Computed values

intermetallic Ag₅Au₃CuSn₂ (Cm) was studied in GGA-PBEsol (remark: doubtful: the cell and its end members may not have kept one structure), where its energy of mixing from Au8CuSn2 and Ag8CuSn2 in the C2/m structure equals 16.75 meV/atom.